First-principles data

Calculations on a germanium-for-tin substitution (GeSn) in Ba4LaSn3O12 (Im-3m, cubic) (sublattice concentration 1/6) with optPBE-vdW yield a DOS within ~0.4 eV of E_F of 0.576 states/eV per atom.
With r2SCAN+SOC, we obtain for Ti2W2AlC3 (P6_3mc, hexagonal) a DOS within ~0.4 eV of E_F of 0.282 states/eV per atom.
With PBEsol, we obtain for Ta substituting for Nb in YNbSi (P4/nmm) (1 in 8) a DOS within ~0.4 eV of E_F of 0.814 states/eV per atom.
Calculations on Ti substituting for Hf (14-fold site) in Hf3P (I-4) (4.17% Ti) with HSE12 yield a DOS within ~0.4 eV of E_F of 0.378 states/eV per atom.